First-principles data

PBEsol+DMFT gives Fe2La3O3P2 in I4/mmm a maximum long-time d-shell magnetic moment in the paramagnetic phase of 0.232 μ_B, a largest equal-time local magnetic moment of any d shell of 1.571 μ_B and a quasiparticle mass renormalization of 1.260. PBEsol+DMFT predicts that AlAs3Ni12 in P4/mmm has a maximum long-time d-shell magnetic moment in the paramagnetic phase of 0.109 μ_B, a largest equal-time local magnetic moment of any d shell of 1.008 μ_B and a quasiparticle mass renormalization of 1.487. PBEsol+DMFT predicts that FeRe in C2/m (in the MnFe lattice) has a maximum long-time d-shell magnetic moment in the paramagnetic phase of 0.157 μ_B, a largest equal-time local magnetic moment of any d shell of 1.685 μ_B and a quasiparticle mass renormalization of 1.202. PBEsol+DMFT gives Heusler AlPd2Ti in Fm-3m a maximum long-time d-shell magnetic moment in the paramagnetic phase of 0.238 μ_B, a largest equal-time local magnetic moment of any d shell of 1.601 μ_B and a quasiparticle mass renormalization of 1.185.